polydymite (Ni$_3$S$_4$) | optB86b-vdW | average DOS within approximately ±0.4 eV of the Fermi level 0.631 states/eV per atom